Calculated properties

Crystal & Case & Theory & Remark & Result \\
\hline
aminated m-HfO$_2$(001) slab carrying bridge-bonded NH$_2$ (3.8 nm⁻²) and bridge-bonded OH (3.8 nm⁻²) & reaction N-H* + MoO2Cl2 → N-MoO2Cl* + HCl, 1.06 nm² cell, gas at 10 Pa & transition-state theory on rev-vdW-DF2//r²SCAN+rVV10 & not checked against measurements; the slab has a lower form & Arrhenius activation energy for desorption of the gaseous product at 250 °C 0.47 eV; log10 k$_{des}$ (k$_{des}$ in s⁻¹) for the gaseous product at 250 °C 11.1 \\
methylated amorphous SiO2 (a model of SiOCH), with 2.8 Si-CH3 and 1.4 OH per nm² & reaction O-H* + Mn(iPr-amd)2 → O-Mn(iPr-amd)* + HiPr-amd (Mn(iPr-amd)2 = bis(N,N'-diisopropylacetamidinato)manganese), 1.45 nm² cell, gas at 10 Pa & transition-state theory on rev-vdW-DF2//r²SCAN+rVV10 & not checked against measurements; an upper limit; one patch of a glass that a learned potential made; the slab may have a lower form & Arrhenius activation energy for desorption of the gaseous product at 250 °C 1.35 eV; log10 k$_{des}$ (k$_{des}$ in s⁻¹) for the gaseous product at 250 °C 6.8 \\
β-Si3N4(0001) with 6.0 OH and 6.0 NH per nm², carrying the product of O-H* + Mo(C6H6)2 → O-Mo(C6H6)(C6H6·H)* & reaction Mo(C6H6)(C6H6·H)* + H2 → Mo(C6H6·H)(H2)* + C6H6 (with the co-reactant's H-H bond parted), 1.50 nm² cell, gas at 10 Pa & transition-state theory on r²SCAN+rVV10 & not checked against measurements; the slab has a lower form & Arrhenius activation energy for desorption of the gaseous product at 250 °C 0.25 eV; log10(ν$_{des}$ / s⁻¹) of the gaseous product at 250 °C 14.7; log10 k$_{des}$ (k$_{des}$ in s⁻¹) for the gaseous product at 250 °C 12.3 \\